Calculated properties

compound	space group	case	method	remark	result	experiment
hcp Ru	P63/mmc, no. 194	-	PBE+rVV10L	-	lowest optical phonon at the zone centre (negative if imaginary) 197.1 cm⁻¹	-
MgFeMo2O8	C2/m, no. 12	-	PBE+U	-	lattice constant a 10.38 Å; lattice constant b 9.547 Å; lattice constant c 7.105 Å; β of the conventional cell 106.0 °	-
KNbO3	Amm2	started as Amm2	PBE	-	calculated band gap 2.0 eV	-
Zr3Ag4Ge2	P-62m, no. 189	-	PET-OMat-S (machine-learned potential)	-	bulk modulus 114 GPa	-
WMo3C4	P63/mmc, no. 194	+1.2% biaxial strain in the (0001) plane	r2SCAN	-	lattice constant a 5.903 Å; lattice constant c 5.667 Å; density 10.09 g/cm³; mean distance to the nearest neighbour 2.212 Å; shortest distance from W to its first shell of neighbours 2.208 Å; longest distance from W to its first shell of neighbours 2.208 Å	-
hexagonal close-packed Zr	-	-	PBE	-	density 6.511 g/cm³; lattice constant a 3.223 Å; lattice constant c 5.174 Å	density 6.49 g/cm³ (hexagonal), a = 3.231, c = 5.148 Å (α, hcp, 298 K)
Ni3SeO6	R3	+1% biaxial strain in the (10-10) plane	PBEsol	not the ground state	magnetic moment 0.6 μB per atom	-
GaAlNSb	R3m, no. 160	-	PBE	-	lowest optical phonon at the zone centre (negative if imaginary) 48.81 cm⁻¹	-
wurtzite GaSb	P63mc, no. 186	+2.4% biaxial strain in the (0001) plane	PBEsol	-	strain normal to the (0001) plane -1.035 %	-
ZrHf3O8	C222, no. 21	-	PBE	-	calculated band gap 4.3 eV	-
KAlZr2O6	Amm2, no. 38	-	r2SCAN	-	electron effective mass 0.62 electron masses	-
CdMnTe2	P4/mmm, no. 123	-	LDA	not the ground state	density of states within about 0.2 eV of the Fermi level 0.368 states/eV per atom; mean Fermi velocity 5.425 10⁵ m/s; spin polarisation near the Fermi level 8.32 %; shear modulus (Hill average) 28.25 GPa; Young's modulus (Hill average) 73.50 GPa; largest spin moment on one atom 4.272 μB	-
BaFCl	P4/nmm	+2.25% biaxial strain in the (001) plane	PBEsol	-	electron effective mass 0.55 electron masses	-
TiAl3-type NbGa3	-	at 15 GPa	MACE-MPA-0 (machine-learned potential)	-	lowest optical phonon at the zone centre (negative if imaginary) 115.6 cm⁻¹	-
BiInSe2Te	R3m, no. 160	-	PBE+D3(BJ)	-	hole mass (harmonic mean over directions) 0.289 m_e	-
tetragonal CaCl2	-	-	PBE	without LO-TO splitting	highest zone-center phonon 240 cm⁻¹	-